DFT results

Crystal	Space group	System	Theory	Strain energy per atom [meV atom⁻¹]	Average in-plane stress (tensile positive) [GPa]
HfTi3CrC5	R3m	biaxially strained by -2.25% in the (0001) plane, cell otherwise fixed	PET-OMat-S (machine-learned potential)	20.46	-14.51